First-principles data

a single Co adatom on 1 ML pseudomorphic Ni/Cu(111) was studied in RPBE (remark: not checked against measurements; the added element's arrangement is assumed), where its adatom migration barrier for hopping in the most favourable direction equals 0.111 eV.
Within r²SCAN+rVV10, the reaction Si-O + HBr → Si-Br + H-O of one molecule with one Si-O bond in fluorosilicate glass (SiOF) with 7 atomic percent fluorine (model composition Si36F8O68) (at one 1.62 Å bond picked as typical, with the attacked Si bonded to 4 O, and the leaving O to 2 Si at an angle of 150° to the bond, in the product) (remark: the glass is a bond-switching model) is found to have a r(Si_attacked–O_leaving) of 3.21 angstrom, a r(Si_attacked–Br_molecule) of 2.20 angstrom, a Br(molecule)–H(transferred) distance of 3.75 angstrom and an O(leaving)–H(transferred) distance of 0.97 angstrom.
Within r²SCAN on HSE06 geometries, the (Zn_Ga–Cd_Ga) defect complex in α-GaN (charge -1, spin 1/2, about C1 symmetry, nucleus: Ga with 4 N at 1.92 to 1.95 Å, 3.54 Å from the atom with the most spin) is found to have a ⁶⁹Ga quadrupole coupling constant of -6.82 MHz and a N↑ − N↓ in the atom's Voronoi cell of -0.002 electrons.
Within r²SCAN ΔSCF on HSE06 geometries, an O atom (bonded to 3 Al at 1.77 to 1.85 Å; 2.7 Å from the defect's centre; 2.4 Å into the amorphous Al2O3 from the interface) at an O vacancy (charge -1; spin moment 1 μB; at the interface) in a stack of o-Hf0.5Zr0.5O2(100) on a-Al2O3 (remark: atoms' shifts narrowly missed their lab check; one small model of the interface; the alloy is an ordered stand-in; the mean of any spin-split line) is found to have an O 1s core-level shift relative to the same atom in the defect-free structure of -0.38 eV.
NH2 adsorbate on Ru(0001) with a preadsorbed Me-amd density of 1.9 nm⁻² (1.59 nm² cell, Me-amd: N,N'-dimethylacetamidinate) was studied in optB88-vdW//rev-vdW-DF2 (remark: the same calculation in rev-vdW-DF2 missed its lab check on clean surfaces; the clean surface's cell may differ in width), where its adsorption energy difference from the bare surface (positive if weaker) equals 0.15 eV.
Within DD-r²SCAN, the (V_P–Si_In) defect complex in cubic InP [F-43m] (in its lowest form at each charge) is found to have a defect relaxation volume in charge state +1 at E_F = E_VBM of -22.0 Å³, a relaxation volume in charge state +1 with the Fermi level at the conduction band minimum of -8.0 Å³, a min. slope of formation energy vs. (001) biaxial tensile strain across orientational variants of the defect, q = +1, E_F = VBM of 67 meV/%, a largest (most positive) strain derivative of the formation energy among defect orientations, (001) biaxial tension, charge state +1, Fermi level at the valence band maximum of 132 meV/%, a lowest slope of formation energy vs. tensile strain among defect orientations, uniaxial stress along [110], charge +1, Fermi level at the valence band maximum of -2 meV/% and an upper limit over orientations of the formation energy vs. tensile strain slope, uniaxial stress along [110], charge +1, Fermi energy at the valence band edge of 133 meV/%.
Within transition-state theory with Eckart tunneling on ωB97M-V//ωB97X-D3(BJ), the protolytic elimination of H2 from SiHI2OH + H2O to form SiI2(OH)2 in the gas phase (remark: this method missed its lab check on rates) is found to have a log₁₀ reaction probability per collision (100 °C, high-pressure limit) of -22.3, a log₁₀ reaction probability per collision (200 °C, high-pressure limit) of -18.8, a log₁₀ reaction probability per collision (300 °C, high-pressure limit) of -16.4 and a log₁₀ reaction probability per collision (400 °C, high-pressure limit) of -14.7.
the Rh_Si defect 3.1 Å beneath the Ni-terminated (100) surface of δ-Ni2Si (axes b < a < c) was studied in BEEF-vdW on rescaled rev-vdW-DF2 geometries (remark: the same calculation in rev-vdW-DF2 missed its lab check on pure metals; a whole plane shifted sideways, so it may depend on the slab's size), where its segregation energy E_seg with respect to the same type of site at a depth of 3.5 Å (negative if this site is favoured) equals -0.13 eV.
Within hybrid DFT (HSE06), O interstitial near the amorphous Al2O3/amorphous In3GaZn2O8 interface (7.3 Å into the amorphous In3GaZn2O8 from interface 2, bonded to 1 In + 1 O + 1 Zn at charge +2, bonded to 2 In + 2 Zn at charge -2, Fermi level at the VBM of amorphous In3GaZn2O8, against O2 molecules) (remark: one site in one model; not converged with the cell's size; not checked against measurements) is found to have a formation energy (q = +2) of -1.54 eV.
The reaction In-O + H2S → In-SH + H-O of one molecule with one In-O bond in amorphous In2O3 (at one 2.12 Å bond picked for a low transition state, with the attacked In bonded to 6 O, and the leaving O to 3 In at angles of 93° and 102° to the bond) was studied in PBE0-D3(BJ) on r²SCAN+rVV10 geometries (remark: a learned potential made the glass), where its calculated E_LUMO − E_HOMO at Γ for the starting cell without the molecule equals 2.91 eV.
scission of surface-bound Ir(CH2CH)(C2H4) into surface-bound Ir(CH2CH) and C2H4 on Ir(100) was studied in rev-vdW-DF2 (remark: this method missed its lab check; the saddle is mainly another motion than the bond's breaking), where its intrinsic activation energy of the surface step, from the adsorbed reactant equals 0.72 eV.
Within rev-vdW-DF2, SiH3N(CH3)2 adsorbed on Si-terminated IrSi(011) (axes b < a < c) precovered with 5.1 F per nm² (1.57 nm² cell) (remark: this method missed its lab check on clean surfaces; it may split as it lands) is found to have an adsorption energy E_ads (negative = bound) of -1.16 eV.